Simulation summary

HfN3Ta [Pnma], substitutional Lu on the Hf site | r²SCAN, against HSE06's band edges | position of the defect's donor level below E_CBM: 0.48 eV | acceptor ionization energy: 0.05 eV | trap depth of the deepest defect level, relative to the nearest band edge: 0.05 eV